crystal	space group	system	method	remark	heat of formation [eV atom⁻¹]	expt.
Y₂ScAlN₄ (yttrium scandium aluminum nitride)	#25	-	r²SCAN	doubtful: it includes the strain energy of another functional's geometry	-1.64	-
Ga₄NPAs₂	#8	-	GGA-PBE	-	-0.24	-
AuBi₃ intermetallic	#221	-	r²SCAN	-	0.27	-
rhombohedral Sb₂Se₃	-	-	r2SCAN+D3(BJ)	-	-0.28	Sb2Se3 (Pnma): formation enthalpy -127.7 kJ/mol (298 K)
MgSn3O4	P4mm	-	r²SCAN	doubtful: it includes the strain energy of another functional's geometry	-1.61	-
Sn5S7Se3	P3m1	P3m1 order with 20% unlike pairs	PBE+D3(BJ)	-	-0.49	-
LaTiTaO₆ (lanthanum titanium tantalum oxide)	#149	-	RPBE	doubtful: it includes the strain energy of another functional's geometry	-3.00	-
Ni₈GeSi₇	#8	-	MACE-MPA-0 (machine-learned potential)	-	-0.48	-
Cu₂GaAlO₄ (copper gallium aluminum oxide)	#164	-	GGA-PBE	doubtful: it includes the strain energy of another functional's geometry	-1.65	-
Mn₃Fe₂O₅ (manganese iron oxide)	#166	-	DFT-LDA	doubtful: it includes the strain energy of another functional's geometry	-1.19	-
WPdGe	P-62m	-	GGA-PBE	-	0.12	-
Cs₄PdNiSb₄ (cesium palladium nickel antimonide)	#12	-	PET-OMat-S (machine-learned potential)	-	-0.41	-
LaSc₂RuO₆ (lanthanum scandium ruthenium oxide)	#146	-	MACE-MPA-0+D3(BJ) (machine-learned potential)	-	-2.90	-
Fe₂PtCo intermetallic	#25	-	PET-OMat-S (machine-learned potential)	-	-0.10	-
Pb2SnTiO6	I4mm	-	rSCAN	-	-2.13	-
Cd3S2Se	Cm	-	GGA-PBEsol	-	-0.59	-
Pt3Hg3Sn2	Pm	-	PET-OMat-S (machine-learned potential)	-	-0.13	-
HfSi7C8	P3m1	-	GGA-PBE	doubtful: it includes the strain energy of another functional's geometry	-0.18	-
Sn₅S₃Se₇	#8	-	PBE+D3(BJ)	-	-0.42	-
Y3Mn2Tl4Ga5	Immm	-	GGA-PBE	-	-0.17	-
Mn2FeTe3	R-3c	-	GGA-PBEsol	-	0.01	-
YMgBiSb (yttrium magnesium bismuth antimonide)	#129	-	PET-OMat-S (machine-learned potential)	-	-0.54	-
RuNiGe2	P21	-	GGA-PBEsol	-	-0.33	-
Pb₂HfTiO₆ (lead hafnium titanium oxide)	#25	-	MACE-MPA-0+D3(BJ) (machine-learned potential)	-	-2.65	-